[PBEsol] IrBa3O6 [C2/m, #12], (010) surface, t_film = 9.0 Å (remark: not the ground state; doubtful: the cell isn't fully relaxed): density of states within about 0.2 eV of the Fermi level = 0.313 states/eV per atom, spin polarisation near the Fermi level = 87.45 %, largest spin moment on one atom = 0.943 μB